DFT results

LaRhPtAl2 (P4/nmm) | r²SCAN | calculated band gap: 0.00 eV
Hg2CdSe2S (Cmc21) | r2SCAN+rVV10 | gap slope with pressure: 27.4 meV/GPa | calculated gap slope with log volume: -1.53 eV | calculated least direct gap slope with log volume: -1.53 eV | hydrostatic bulk modulus: 56.0 GPa
Cs2PmTbO4 (P2/m) | r2SCAN shifted to the HSE06 gap | refractive index at 589 nm (perpendicular to the ab plane): 1.91 | refractive index at 589 nm (along b): 1.97 | refractive index at 589 nm (along a): 1.98
Mg12Pd6Ga (R-3) | r²SCAN | volume: 17.9 Å³/atom
C22H30MnN12O8 (P-1) | r2SCAN+rVV10 | field gradient Vzz (Mn): 2.80 ×10²¹ V/m² | field gradient's asymmetry (Mn): 0.75 | quadrupole coupling size (Mn): 22.4 MHz | highest NQR line (Mn): 6.17 MHz
GeSe2F5 (C2/m) | r2SCAN+rVV10 | states at the Fermi level: 0.12 per eV per atom
C14H15ClO2S (P-1) | r2SCAN+rVV10 | bulk modulus: 13 GPa
Ca2IrPtAl4 (Amm2) | r²SCAN | colour CIELAB (L*): 76 | colour CIELAB (a*): 9 | colour CIELAB (b*): 9 | colour CIELAB (C*): 13
La2AgC (Cmcm) | r²SCAN | mean interband ε2 from 800 to 2500 nm: 17
Ba2SiAsP (Pmmn) | r2SCAN+rVV10 | reflectance (450 nm): 34 % | reflectance (550 nm): 28 % | reflectance (633 nm): 38 % | reflectance (650 nm): 40 %
Dy5Ho3N8 (R-3m) | r²SCAN | electron density of states mass: 0.54 m_e | effective density of conduction states at 300 K: 1e+19 per cm³ | distance to the next conduction band: 0.00 eV | hole mass: 0.46 m_e | hole density of states mass: 1.2 m_e | effective density of valence states at 300 K: 3.2e+19 per cm³
gamma-erbium(III) hydride | r²SCAN | interband onset: 2.10 eV | sunlight absorbed by an opaque piece: 77 % | daylight through a 10 nm film: 74 % | width of hyperbolic range: 0.00 eV | mean interband ε2 from 800 to 2500 nm: 0.00